Q: What does r2SCAN meta-GGA give for monoclinic Mn4SiB2 (C2/m, monoclinic) (remark: the magnetic order is undecided)?
A: The total magnetic moment per atom is 0.56 Bohr magnetons per atom.

Task: estimate the r2SCAN meta-GGA result for ZrFe4P2 (P42/mnm).
Answer: mean atomic volume 12.8 Å³ per atom

Q: What does HSE06 hybrid DFT give for orthorhombic vanadium ditelluride (Pnnm, orthorhombic)?
A: The calculated direct gap E_g^dir is 1.08 eV.

Q: What does r2SCAN meta-GGA give for Al3NbO6 (P63/mmc)?
A: The total magnetic moment per atom is 0.00 Bohr magnetons per atom.

Task: estimate the r2SCAN+rVV10 result for the (101) monoclinic Ru2OBr2Cl4 surface (C2/m, monoclinic).
Answer: specific surface energy 0.19 J/m2

Q: What does r2SCAN meta-GGA give for the (131) orthorhombic NiCo2B2 surface (Cmmm, orthorhombic)?
A: The WF is 4.80 eV.

Task: estimate the HSE06 hybrid DFT result for triclinic K8MnGa4Al3O20H4 (P1, triclinic).
Answer: calculated bandgap 1.58 eV

Task: estimate the DFT (PBEsol) result for orthorhombic CoVNb (Imma, orthorhombic).
Answer: theoretical density 8.36 g/cm³, formation energy ΔE_cp relative to the most competing phases 22 meV per atom and DOS at E_F 1.27 per eV per atom

Task: estimate the r2SCAN+U+rVV10 result for triclinic NiBi3O6 (P-1, triclinic).
Answer: calculated bandgap 1.43 eV

Task: estimate the r2SCAN+rVV10 result for monoclinic ZnLa2O4 (P21/c, monoclinic) (without spin polarization).
Answer: calculated bandgap 3.57 eV

Q: What does r2SCAN meta-GGA give for orthorhombic IrOsTa (Imm2, orthorhombic) (remark: the magnetic order is undecided)?
A: The maximum local magnetic moment is 0.13 μB, the μ_0M_s is 0.04 T, the absolute spin polarisation at the Fermi level is 1 % and the magnetic energy difference ΔE = E_other − E_FM (lowest-energy other order) is 0.6 meV per magnetic atom.

Q: What does r2SCAN meta-GGA give for monoclinic ZrInMgN3 (Pm, monoclinic)?
A: The calculated bandgap is 0.31 eV.